Calculated properties

ferroelectric Pca2_1 ZrO2(001) film sandwiched between W(110) electrodes under short-circuit conditions, 8 cation planes thick, bcc W strained to fit the film, abrupt single-domain model, polarization counted from cubic fluorite, with 1 O removed for each outermost cation at its top interface, polarized toward the top interface | RPBE on r²SCAN+rVV10 geometries (remark: the same calculation in HSE06 missed its lab check) | electron Schottky barrier height with polarization pointing away from the interface: 1.21 eV | electron Schottky barrier height with polarization pointing toward the interface: 0.42 eV | hole Schottky barrier height with polarization pointing away from the interface: 2.75 eV | Schottky barrier for holes Φ_Bp (P toward the contact): 3.54 eV
Zr at the Σ11 (113)[1-10] symmetric tilt grain boundary in fcc Rh, one solute atom per 0.84 nm² | DFT-r2SCAN (remark: this method missed its lab check) | impurity segregation energy from substitutional solution in bulk rhodium, energetically most favourable site (negative if bound): -0.28 eV
CH2OH(ads) → CH2(ads) + OH(ads) on Al/Cu-terminated θ CuAl2(101) | harmonic transition-state theory on rev-vdW-DF2 (remark: this method missed its lab check on barriers) | lg(k_fwd/s⁻¹) at 200 °C: 7.6 | lg(k_fwd/s⁻¹) at 300 °C: 8.7 | lg(k_fwd/s⁻¹) at 400 °C: 9.5 | base-10 logarithm of the per-site reverse rate constant in s⁻¹ at 300 °C and unit coverages: -2.0
MeCpPtMe3/Ta(110), bare surface, non-dissociative adsorption, θ = 0.81 nm⁻² | rev-vdW-DF2 (remark: the same calculation in r2SCAN+rVV10 missed its lab check; partly dissociated, with a bond stretched by over 18%; at best metastable, as a reacted form is lower in r2SCAN+rVV10) | adsorption energy, defined as E(adsorbate/surface) − E(surface) − E(free adsorbate): -2.39 eV
Co(tmeda)(CH3)Cl* + H* → Co(tmeda)Cl* + CH4* on Co(0001), tmeda: tetramethylethylenediamine | rev-vdW-DF2 (remark: this method puts whole depositions too far uphill; a pose with a barely broken bond is lower) | ΔE of reaction with adsorbates at infinite separation: -0.46 eV
sapphire (Al2O3), complex of a Cu interstitial defect and La on the Al site, charge +3, spin 1, about C1 symmetry, nucleus: O with 4 Al at 1.90 to 2.13 Å and 1 Cu at 1.92 Å, 1.92 Å from the atom with the most spin | PBEsol on HSE06 geometries (remark: the sign means little, as η is near 1) | e²qQ/h for ¹⁷O: -3.37 MHz
Si, complex of substitutional Sn and substitutional Ga, N↑ − N↓ equivalent to 1 μB at q = 0 and 0 μB at q = -1 | HSE06 + one-dimensional multiphonon theory (remark: the pair isn't bound at some charges; from an extrapolated curve; near or past the s-wave limit, so it only shows fast capture; such values missed their lab check badly, and real capture can be far faster) | direct multiphonon hole capture cross-section at 300 K, charge state -1: 3.5e-13 cm² | direct multiphonon hole capture cross-section at 150 K, charge state -1: 5.3e-13 cm² | direct multiphonon hole capture cross-section at 450 K, charge state -1: 2.7e-13 cm² | hole capture coefficient C_p at 300 K by direct multiphonon capture, initial charge state -1: 5.5e-06 cm³/s | local Arrhenius activation energy of the cross-section for capturing a hole at charge -1, near 300 K: -0.02 eV
Os1 Si1 (#221), unsupported 1.78-nm-thick nanosheet with (111) faces, made, 21-layer slab, Si-terminated on both sides | RPBE on rescaled r²SCAN geometries (remark: this method missed its lab check on elements' work functions) | electron work function: 4.94 eV
Ga1 P1, complex of a Ga vacancy and S on the P site, charge 0, spin 1, about C3v symmetry, nucleus: P with 4 Ga at 2.36 to 2.38 Å, 3.93 Å from the atom with the most spin, mean of 6 alike | DFT-HSE06 | net spin within the atom's Voronoi cell: 0.039 electrons | s-orbital spin population in the atom's PAW sphere: 0.002 electrons | p contribution to the site's PAW-sphere spin magnetisation: 0.024 electrons
amorphous InGaZnO_x (In/Ga/Zn molar ratio 3/2/1), Zn atom (bonded to 4 O at 1.92 to 2.07 Å), sample 5, generated by quenching, no defect introduced | DFT-r2SCAN (remark: such values missed their lab check; a learned potential made the glass) | ⁶⁷Zn quadrupolar coupling constant C_Q: 22.8 MHz | quadrupolar asymmetry parameter η_Q: 0.21
C1 W1 (#187), bound He–vacancy pair, with the vacancy on the C site,, He with 4 W and 1 C neighbors, including vacancy formation, chemical potentials from gaseous He and pure C | DFT-r2SCAN (remark: not checked against measurements) | heat of solution without zero-point correction: 6.50 eV | solution energy E_sol including zero-point energy: 6.59 eV
α-quartz GeO2 (P3121), Si on Ge's site next to Y on Ge's site, charge -1, C1 symmetry, local vibrational mode: the 7th highest of 7, in a phonon gap | DFT-r2SCAN (remark: the structure may be metastable in r2SCAN) | fractional contribution to the mode's kinetic energy from the larger contributor of 2 oxygen atoms 1.64 Å from the defect's silicon: 0.21 | fraction of the mode's kinetic energy on one O atom 1.58 Å from the defect Si atom: 0.18 | mode kinetic energy fraction on the defect Si: 0.14 | fractional contribution to the mode's kinetic energy from the smaller contributor of 2 oxygen atoms 1.64 Å from the defect's silicon: 0.14 | mode kinetic energy fraction on the larger contributor of 2 nearby Ge atoms: 0.05 | fraction of the mode's kinetic energy on one O atom 1.65 Å from the defect Si atom: 0.05